Relaxed structures from a DFT study of the aqueous oxidation of the Si-H bond of SiH2(GeH3)-H (a cluster model of SiGe) by H2SO5; 3 further explicit waters, its parts already together, one-step oxidation

They can include metastable forms and fragments. Learned potentials proposed many of the starting structures.

The reactants' complex (1 Ge, 14 H, 8 O, 1 S and 1 Si atoms, singlet), relaxed in B3LYP-D4 in a continuum of water:
25
pbc="F F F"
Ge 2.436 -1.963 0.275
Si 0.463 -2.647 1.437
H 0.42 -2.08 2.808
O -2.271 0.449 -0.404
O -2.245 0.155 1
S -1.208 1.185 1.801
O -1.589 2.528 1.398
O -1.509 0.815 3.163
O 0.135 0.814 1.356
O -0.348 -0.663 -2.058
O -0.618 3.434 -1.136
O 0.903 1.395 -1.089
H 3.654 -2.782 0.752
H 2.27 -2.208 -1.241
H 2.75 -0.472 0.488
H -0.753 -2.236 0.697
H 0.457 -4.131 1.548
H -1.587 -0.15 -0.798
H 0.317 2.236 -1.245
H -0.67 -0.65 -2.974
H 0.737 1.175 -0.12
H -1.316 3.408 -1.811
H -1.073 3.246 -0.287
H 0.172 -1.48 -1.972
H 0.474 0.621 -1.588

The products' complex (1 Ge, 14 H, 8 O, 1 S and 1 Si atoms, singlet), relaxed in B3LYP-D4 in a continuum of water:
25
pbc="F F F"
Ge -1.543 -2.717 1.546
Si -2.029 -0.529 0.726
H -1.135 0.577 -1.109
O -1.133 -0.31 -0.669
O 0.931 -1.771 -1.244
S 2.249 -1.143 -0.626
O 2.516 0.095 -1.387
O 1.963 -0.857 0.781
O 3.258 -2.159 -0.84
O 1.222 1.652 1.706
O -0.993 2.158 -1.804
O 1.391 2.335 -0.734
H -1.721 -3.762 0.426
H -2.518 -3.058 2.691
H -0.104 -2.811 2.085
H -3.475 -0.385 0.413
H -1.674 0.518 1.721
H 0.124 -1.186 -1.05
H 1.848 1.48 -1.047
H 1.438 0.709 1.516
H 0.32 1.645 2.065
H -1.652 2.809 -1.509
H -1.013 2.185 -2.775
H 0.476 2.342 -1.162
H 1.257 2.183 0.283
